First-principles data

DFT-r2SCAN run on TiPd2Ag4 (space group C2/m), at 20 GPa finished: density of states within about 0.2 eV of the Fermi level = 0.421 states/eV per atom
WC run on CuBeSe2 (space group I-42d), +1% uniaxial strain along [110], other dimensions held finished: density of states within about 0.2 eV of the Fermi level = 0.681 states/eV per atom
rMGGAC run on ZnGa3 (space group P4/mmm), +1% uniaxial strain along [110] (remark: doubtful: the run may have ended in a false, metastable or unconverged electronic or spin state) finished: density of states within about 0.2 eV of the Fermi level = 0.358 states/eV per atom, mean Fermi velocity = 13.13 10⁵ m/s
HISS run on Ti₆CSb (space group R-3, No. 148) finished: density of states within about 0.2 eV of the Fermi level = 0.326 states/eV per atom
WC run on Ta₂CrZn (space group P4/mmm, No. 123) finished: density of states within about 0.2 eV of the Fermi level = 0.453 states/eV per atom, mean Fermi velocity = 2.839 10⁵ m/s
DFT-r2SCAN run on BaCa₂Cu₂Ga₂ (space group R-3m, No. 166) finished: density of states within about 0.2 eV of the Fermi level = 0.680 states/eV per atom
DFT-PBEsol run on TiCo4Al3 (space group I4/mmm), at 12 GPa finished: density of states within about 0.2 eV of the Fermi level = 0.722 states/eV per atom, spin polarisation near the Fermi level = 16.85 %, largest spin moment on one atom = 0.114 μB
DFT-PBEsol run on V₂Pd₃ (space group I4/mmm, No. 139) finished: density of states within about 0.2 eV of the Fermi level = 0.993 states/eV per atom